Simulation summary

orthorhombic Cu₄Nb₃Ru₅ [Pmmm, no. 47] was studied in DFT-PBEsol, where its formation energy per atom equals -0.09 eV per atom.
Within DFT-r2SCAN, monoclinic CuInS₈W₂ [C2/c, no. 15] (remark: doubtful: it includes the strain energy of another functional's geometry) is found to have a formation energy per atom of -0.46 eV per atom.
Within DFT-HSE06, monoclinic CrGaSe₃ [P2₁/m, no. 11] (spins ferromagnetic) (remark: doubtful: it includes the strain energy of another functional's geometry) is found to have a formation energy per atom of -0.75 eV per atom.
rhombohedral C₄Pb₅Si [R3m, no. 160] was studied in rev-vdW-DF2, where its formation energy per atom equals 0.79 eV per atom.